Calculated properties

Mn3Fe6Co2Ni4 [P-1, triclinic] by PBEsol (remark: doubtful) => near-Fermi-level density of states (DOS, window half-width ≈ 0.4 eV) 1.304 states/eV per atom, spin polarization ratio near the Fermi energy -17.19 %, maximum local spin moment 1.570 μ_B, ΔE_mix vs. R-3m MnFe2Co2 and R-3m MnFe2Ni2 -4.277 meV/atom
FeRh3Al2 [P4/mmm, tetragonal] by HSE06 => near-Fermi-level density of states (DOS, window half-width ≈ 0.4 eV) 0.264 states/eV per atom, spin polarization ratio near the Fermi energy -33.53 %, maximum local spin moment 3.716 μ_B
Ti2GaC MAX phase [P6_3/mmc, hexagonal], substitutional W impurity at the Ti site, on 1 of 16 sublattice sites by HSE06 => near-Fermi-level density of states (DOS, window half-width ≈ 0.4 eV) 0.257 states/eV per atom
ScPd2Ga [Fm-3m], Pb substituting for Ga, 12.5% Pb by HISS => near-Fermi-level density of states (DOS, window half-width ≈ 0.4 eV) 0.355 states/eV per atom
Cs2NaWF6 [Fm-3m] by rev-vdW-DF2 (remark: doubtful: the average over energy may be far from the value at the Fermi level itself, and can even change the other way) => near-Fermi-level density of states (DOS, window half-width ≈ 0.4 eV) 0.838 states/eV per atom
Sn4Si4C5Ge3 [P1, triclinic], neutral Si-on-C antisite (site 3 of 5), supercell size: 32 atoms by PBEsol => near-Fermi-level density of states (DOS, window half-width ≈ 0.4 eV) 0.117 states/eV per atom
A15 Cr3Pt by r2SCAN+SOC => near-Fermi-level density of states (DOS, window half-width ≈ 0.4 eV) 1.317 states/eV per atom
NaCl-type cadmium(II) selenide by HSE06 (remark: doubtful: the average over energy may be far from the value at the Fermi level itself, and can even change the other way) => near-Fermi-level density of states (DOS, window half-width ≈ 0.4 eV) 0.128 states/eV per atom
Ta4AlRh11 [I4/mmm] by PBEsol => near-Fermi-level density of states (DOS, window half-width ≈ 0.4 eV) 0.507 states/eV per atom
L12 TaRh3 [Pm-3m, cubic], substitutional Al impurity at the Rh site, with 16.7% aluminum by WC => near-Fermi-level density of states (DOS, window half-width ≈ 0.4 eV) 0.541 states/eV per atom
YScSb2 [R-3m, rhombohedral], substitutional Sn impurity at the Sb site, on 1 of 14 sublattice sites by r²SCAN => near-Fermi-level density of states (DOS, window half-width ≈ 0.4 eV) 0.195 states/eV per atom
MnCo2Ge [Fm-3m, cubic], substitutional Cr impurity at the Mn site, with 25% chromium by HSE06 => near-Fermi-level density of states (DOS, window half-width ≈ 0.4 eV) 0.301 states/eV per atom, spin polarization ratio near the Fermi energy 25.94 %, total spin magnetic moment of the cell 19.26 μ_B, maximum local spin moment 3.557 μ_B